Simulation summary

Calculations on Ni$_{7}$V in Fm$\bar{3}$m (+1% biaxial strain in the (001) plane) with r²SCAN (remark: doubtful) yield a magnetic moment of 0.30 μB per atom. Calculations on CoPd$_{2}$Mn in I4/mmm with HSE06 yield a magnetic moment of 1.74 μB per atom. With N12-SX, we obtain for TaFeSr$_{2}$O$_{6}$ in P4/mmm a magnetic moment of 0.50 μB per atom. With HISS, we obtain for Cu$_{2}$Ag$_{2}$EuBaGe$_{4}$ in C222 (+2% uniaxial strain along [001], other dimensions held) a magnetic moment of 0.70 μB per atom. Calculations on Pd$_{3}$FeB$_{4}$ in Pmm2 (spins up-up-down) with LDA yield a magnetic moment of 0.04 μB per atom. With PBEsol, we obtain for RuPbO$_{3}$ in Pnma (at 2 GPa) a magnetic moment of 0.17 μB per atom. With PBEsol, we obtain for NiCoFe$_{2}$ in I4/mmm a magnetic moment of 1.76 μB per atom. With PBEsol+SOC, we obtain for UCoP2 in P4/nmm a magnetic moment of 0.30 μB per atom. With r²SCAN, we obtain for β-manganese pyrovanadate a magnetic moment of 0.91 μB per atom. With r²SCAN, we obtain for AgUSi in P6$_{3}$/mmc a magnetic moment of 1.00 μB per atom. With N12, we obtain for VCu5 in Cmmm a magnetic moment of 0.36 μB per atom. With rev-vdW-DF2+SOC, we obtain for vanadium ditelluride (VTe$_{2}$) in P6$_{3}$mc (at 1 GPa) (remark: doubtful) a magnetic moment of 0.24 μB per atom. Calculations on SnCrSrCaO$_{6}$ in F$\bar{4}$3m with GAM yield a magnetic moment of 0.20 μB per atom. Calculations on AgCr$_{3}$O$_{8}$ in C2/m with TASK yield a magnetic moment of 0.25 μB per atom. Calculations on fcc cobalt (spins parallel) with HSE06 yield a magnetic moment of 1.84 μB per atom. Measurements on Co (close-packed cubic, Fm-3m) find a saturation moment per atom of 1.7 μB. With PBEsol, we obtain for PdPtCo$_{2}$ in P4/mmm (spins ferromagnetic) a magnetic moment of 1.11 μB per atom.